Computed values

Mg [I4/mmm] | PBEsol | mass density: 1.803 g cm⁻³ | mean nearest-neighbour distance: 3.081 angstrom | average distance from the Mg site to its 8 nearest neighbors: 3.081 angstrom [lab value: Mg (phase not stated): density = 1.74 g/cm³ (hexagonal)]
K2Na2PBr [#99] | PBE | mass density: 2.054 g cm⁻³ | mean nearest-neighbour distance: 3.030 angstrom | lattice parameter along the a axis: 4.967 angstrom | unit-cell parameter c: 7.705 angstrom | average distance from the K site to its first coordination shell: 3.765 angstrom
Sc2MnS4Cl2 [#139] | PBE | mass density: 2.217 g cm⁻³ | mean nearest-neighbour distance: 2.393 angstrom | lattice parameter along the a axis: 7.140 angstrom | unit-cell parameter c: 10.11 angstrom | average distance from the Mn site to its 4 nearest neighbors: 2.287 angstrom
CdSn3Te4 [#221] | PBE | mass density: 6.396 g cm⁻³ | mean nearest-neighbour distance: 3.167 angstrom | lattice parameter along the a axis: 6.334 angstrom | average distance from the Cd site to its 6 nearest neighbors: 3.167 angstrom
Sn3ZrSe6Te2 [Pm] | PBE+D3(BJ) | mass density: 6.059 g cm⁻³ | mean nearest-neighbour distance: 2.747 angstrom | lattice parameter along the a axis: 6.853 angstrom | unit-cell parameter b: 3.824 angstrom | unit-cell parameter c: 12.30 angstrom | cell angle beta (conventional cell): 90.35 °
YbGeP2 [#156] | PBEsol (remark: doubtful: the cell's symmetry or starting geometry may have kept it from a lower structure) | mass density: 5.382 g cm⁻³ | mean nearest-neighbour distance: 2.484 angstrom | lattice parameter along the a axis: 4.405 angstrom | unit-cell parameter c: 5.647 angstrom | average distance from the Yb site to its 4 nearest neighbors: 2.637 angstrom
rock-salt ZnO [#225], biaxially strained by -1% in the (001) plane | PBEsol | mass density: 6.978 g cm⁻³ | mean nearest-neighbour distance: 2.116 angstrom | shortest bond length from O to its first coordination sphere: 2.116 angstrom | maximum first-shell O–neighbour separation r_max: 2.163 angstrom | strain component in the direction normal to (001): 1.224 % [lab value: unstrained ZnO (rock salt, Fm-3m): density = 6.91 g/cm³]
NaCuCl2 [#123] | PBE | mass density: 3.348 g cm⁻³ | mean nearest-neighbour distance: 2.681 angstrom | lattice parameter along the a axis: 3.817 angstrom | unit-cell parameter c: 5.361 angstrom | average distance from the Na site to its 6 nearest neighbors: 2.693 angstrom
gamma-GeTe | rev-vdW-DF2 | mass density: 6.192 g cm⁻³ | mean nearest-neighbour distance: 2.913 angstrom | lattice parameter along the a axis: 11.96 angstrom | unit-cell parameter b: 4.222 angstrom | unit-cell parameter c: 4.253 angstrom | min. NN distance for Ge: 2.913 angstrom [lab value: GeTe (rhombohedral, R3m): density = 6.19 g/cm³]
Sb5As3 [#8] | PBE | mass density: 6.020 g cm⁻³ | mean nearest-neighbour distance: 2.712 angstrom | lattice parameter along the a axis: 9.094 angstrom | unit-cell parameter b: 8.316 angstrom | unit-cell parameter c: 6.118 angstrom | cell angle beta (conventional cell): 96.38 °
ordered Cd0.5Zn0.5Te [#156] | PBEsol | mass density: 5.798 g cm⁻³ | mean nearest-neighbour distance: 2.679 angstrom | lattice parameter along the a axis: 4.421 angstrom | unit-cell parameter c: 7.326 angstrom | average distance from the Te site to its 4 nearest neighbors: 2.723 angstrom
HfZrS4 [P21/m] | PBEsol | mass density: 5.654 g cm⁻³ | mean nearest-neighbour distance: 2.545 angstrom | lattice parameter along the a axis: 6.885 angstrom | unit-cell parameter b: 3.757 angstrom | unit-cell parameter c: 9.368 angstrom | cell angle beta (conventional cell): 105.3 °